Calculated properties

Q: What does r2SCAN+rVV10 give for ZnEt2 adsorbed on 4H-SiC(0001), with one OH on each top Si atom (0.56 intact molecules per nm²) (remark: an idealized termination)?
A: The shortest nonbonded Zn···O distance between adsorbate Zn and surface O is 3.30 angstrom.